| Compound | Case | Functional | Remark | Result |
|---|---|---|---|---|
| barrier-top configuration for H diffusion into stepped Rh(211) | most weakly bound H adatom at a coverage of 9.9 atoms/nm² (7 per cell), the rest remaining adsorbed, between its most stable surface site and its most stable subsurface site within 2.15 Å of the surface | rev-vdW-DF2 | the saddle leads to a state with another adatom moved | height of the hydrogen atom over the uppermost atoms of the pristine surface -1.32 Å; closest hydrogen–rhodium contact distance 1.68 Å; r(H···H) to the closest other H in the layer 2.97 Å; partial charge on H from Bader analysis -0.12 e |
| subsurface interstitial H under the TiN(100) surface | the most weakly bound atom of an adsorbed layer of 9.8 H atoms/nm² (7 per cell), with the others left on the surface, most stable site up to 2.15 Å deep | rev-vdW-DF2 | metastable, as a structure with two adatoms bonded lies lower | height of the hydrogen atom over the uppermost atoms of the pristine surface -0.71 Å; closest hydrogen–titanium contact distance 1.70 Å; closest hydrogen–nitrogen contact distance 1.80 Å; r(H···H) to the closest other H in the layer 2.79 Å; partial charge on H from Bader analysis -0.47 e |
| adsorbed H atom on the W(110) surface | least strongly bound atom of the H adlayer (10.5 nm⁻², 6 per cell), lowest-energy site, other adatoms remaining on the surface | rev-vdW-DF2 | - | height of the hydrogen atom over the uppermost atoms of the pristine surface 1.12 Å; closest hydrogen–tungsten contact distance 1.92 Å; r(H···H) to the closest other H in the layer 2.74 Å; partial charge on H from Bader analysis -0.43 e |